Simulation summary

MACE-MPA-0 (machine-learned potential) run on Ba₃Sr₂Bi₃ (P4̄m2) finished: volume per atom = 43.6 Å^3/atom
LAK run on AlW₃ (Fm3̄m) finished: volume per atom = 15.8 Å^3/atom